DFT results

According to PBEsol, antifluorite disodium oxide (+2.4% (110) biaxial strain, out-of-plane dimension fixed) has a total (electronic + ionic) dielectric constant of 8.1. Measurements on unstrained Na2O (Fm-3m) find a static permittivity of 15 (at 450 MHz).
At the r2SCAN level, Ti<sub>2</sub>CN (Pmm2) (-1.2% (100) biaxial strain) shows a volume per atom of 10.1 Å^3/atom.
At the WC level, La2TiGaO6 (P4/mmm) shows an electronic DOS in a window of about ±0.2 eV centered on the Fermi energy of 0.332 states/eV per atom, a spin polarisation in the vicinity of the Fermi level of 40.26 % and a largest local magnetic moment (spin contribution) of 0.284 μB.
According to PBE, intermetallic Nb<sub>2</sub>Co<sub>3</sub>Ag (R-3m) has a ρ<sub>calc</sub> of 9.100 g/cm^3, an average nearest-neighbor distance of 2.579 Å, an a of 4.859 Å and a mean Nb-site bond distance (CN = 16) of 2.940 Å.
According to LDA, NiAs-type vanadium monosulfide (remark: doubtful: it includes the strain energy of another functional's geometry) has an E<sub>form</sub> of -1.14 eV per atom. Experimentally, it has a formation enthalpy of -188 kJ/mol (B8, 298 K).
According to r²SCAN+rVV10, ZrPdS<sub>4</sub> (zirconium palladium sulfide) (P2/m) (+2.4% (100) biaxial strain, out-of-plane dimension fixed) has a lowest zone-center optical phonon frequency (negative if imaginary) of -65.05 cm-1.
At the PBEsol level, Ba<sub>2</sub>CaB<sub>2</sub>O<sub>6</sub> (C2/m) (-1% (001) biaxial strain) shows a largest O–ligand distance in the first coordination shell of 1.391 Å and a lattice strain perpendicular to the (001) planes of 1.141 %.
According to HSE06, a sheet of SnHfS2Se2 has a CBM depth below vacuum of 6.13 eV.